{"compound": "(100) Y₂RhSi₂ surface", "space_group": "P4/mbm, No. 127", "system": "13.0-Å-thick slab", "method": "N12", "electronic density of states near the Fermi level (within about 0.2 eV) [states/eV per atom]": 0.684}
{"compound": "(101̄0) TiNbGe surface", "space_group": "P6̄2m, No. 189", "system": "17.8-Å-thick slab", "method": "HSE06", "electronic density of states near the Fermi level (within about 0.2 eV) [states/eV per atom]": 0.356}
{"compound": "(100) FePd₂Ni₅ surface", "space_group": "I4/mmm, No. 139", "system": "3.6-Å-thick slab", "method": "HSE06", "electronic density of states near the Fermi level (within about 0.2 eV) [states/eV per atom]": 0.263, "spin polarization near EF [%]": -25.55, "maximum atom-resolved spin moment [μB]": 3.308}
{"compound": "(110) Ag₉Cu surface", "space_group": "P4/m, No. 83", "system": "4.5-Å-thick slab", "method": "r²SCAN", "remark": "doubtful: the k-mesh, or the interpolation on it, may be too coarse", "electronic density of states near the Fermi level (within about 0.2 eV) [states/eV per atom]": 0.232}
{"compound": "BaAu2GaAl", "space_group": "P4/nmm", "method": "OFR2", "electronic density of states near the Fermi level (within about 0.2 eV) [states/eV per atom]": 0.578}
{"compound": "MnFe3", "space_group": "P63/mmc", "system": "(0001) surface, 3.9 Å film", "method": "r²SCAN", "electronic density of states near the Fermi level (within about 0.2 eV) [states/eV per atom]": 0.943, "spin polarization near EF [%]": -66.53, "maximum atom-resolved spin moment [μB]": 4.072}
{"compound": "(110) La₂Rh₂Au surface", "space_group": "Cmmm, No. 65", "system": "11.4-Å-thick slab", "method": "WC", "electronic density of states near the Fermi level (within about 0.2 eV) [states/eV per atom]": 0.565}
{"compound": "(110) MoRh surface", "space_group": "P4/mmm, No. 123", "system": "11.5-Å-thick slab", "method": "LDA", "electronic density of states near the Fermi level (within about 0.2 eV) [states/eV per atom]": 0.911}
{"compound": "(100) YPd₂Sn₂ surface", "space_group": "P4/nmm, No. 129", "system": "4.4-Å-thick slab", "method": "PBEsol", "electronic density of states near the Fermi level (within about 0.2 eV) [states/eV per atom]": 0.603}
{"compound": "(100) RhAg₂Zn₅ surface", "space_group": "I4/mmm, No. 139", "system": "3.9-Å-thick slab", "method": "PBEsol", "remark": "doubtful", "electronic density of states near the Fermi level (within about 0.2 eV) [states/eV per atom]": 0.334}
{"compound": "Zr3Rh2PdAl3", "space_group": "P-62m", "system": "(10-10) surface, 6.2 Å film", "method": "r²SCAN+SOC", "electronic density of states near the Fermi level (within about 0.2 eV) [states/eV per atom]": 0.914}
{"compound": "NbWS₂Se₂", "space_group": "C2/m, No. 12", "system": "2D slab, layer count 1", "method": "optB88-vdW", "electronic density of states near the Fermi level (within about 0.2 eV) [states/eV per atom]": 0.534}